* La5PSe4(10-110) (R-3m): RPBE N adsorption energy (RPBE) -0.01 eV
* Sc3InO (Pm-3m), (100) surface: RPBE N adsorption energy (RPBE) -3.20 eV
* Y5Ge4(001) (Cmce): RPBE N adsorption energy (RPBE) -1.47 eV
* GaMn3C(100) (Pm-3m): RPBE N adsorption energy (RPBE) -0.42 eV
* Al3Ca2Si (R-3m): RPBE (remark: −1.05 eV on another face) N adsorption energy (RPBE) -0.82 eV
* Ag3BaSi(201) (P4/nmm): RPBE N adsorption energy (RPBE) 0.49 eV
* NiErP(10-14) (P63/mmc): RPBE N adsorption energy (RPBE) -0.93 eV
* Al3Co7(101) (C2/m): RPBE N adsorption energy (RPBE) -0.48 eV, O adsorption energy (RPBE) -0.41 eV, RPBE adsorption energy of N relative to that of O -0.071 eV
* Bi3Ba4(100) (I-43d): RPBE (remark: relaxed again to a volume 8% larger than its try's) N adsorption energy (RPBE) 1.37 eV
* Ni2MgLaSi2(10-12) (P-3m1): RPBE N adsorption energy (RPBE) -0.84 eV
* Zn2Eu2As3(10-1) (C2/m): RPBE N adsorption energy (RPBE) 1.36 eV
* Sc3CO2 (Immm): RPBE (remark: −0.64 eV and −0.62 eV on other faces) N adsorption energy (RPBE) -0.42 eV
* In3Y6O2(001) (I4/mmm): RPBE N adsorption energy (RPBE) -1.21 eV
* ZrHfO(0001) (P3m1): RPBE N adsorption energy (RPBE) -2.29 eV
* Nb3SiC (Cmcm), (130) surface: RPBE N adsorption energy (RPBE) -1.48 eV
* PrGeBi(010) (Cmcm): RPBE N adsorption energy (RPBE) -0.16 eV
* CoNbB2(210) (Pnma): RPBE N adsorption energy (RPBE) -1.02 eV
* Sn3Ti2 (Cmce): RPBE (remark: −1.43 eV and −0.50 eV on other faces) N adsorption energy (RPBE) -1.48 eV
* GaPtTm(210) (Pnma): RPBE N adsorption energy (RPBE) -0.43 eV
* Au4YSi2(010) (Cmmm): RPBE N adsorption energy (RPBE) 1.55 eV
* Fe6BP(20-1) (C2): RPBE N adsorption energy (RPBE) -0.30 eV
* Al2CoFe4(11-20) (R-3m): RPBE N adsorption energy (RPBE) -0.66 eV
* Mn2FeSi (F-43m), (110) surface: RPBE N adsorption energy (RPBE) -1.22 eV
* IrY2(001) (Pnma): RPBE N adsorption energy (RPBE) -1.25 eV
* Nb3Mo7 (C2/m): RPBE N adsorption energy (RPBE) -1.69 eV
* CoTiSi(101) (Pnma): RPBE N adsorption energy (RPBE) -1.38 eV
* Mo5Nb (Cmmm): RPBE (remark: −1.51 eV and −1.61 eV on other faces) N adsorption energy (RPBE) -1.72 eV
* FeMo3B3(130) (Cmcm): RPBE N adsorption energy (RPBE) -1.45 eV
* HoNbGe (P4/nmm), (001) surface: RPBE N adsorption energy (RPBE) -0.59 eV
* Th4SbTe3(104) (P4/mmm): RPBE N adsorption energy (RPBE) -2.11 eV
* Sc4S3(201) (Cmmm): RPBE N adsorption energy (RPBE) -2.70 eV
* ThSbSe(001) (P4/nmm): RPBE N adsorption energy (RPBE) 0.51 eV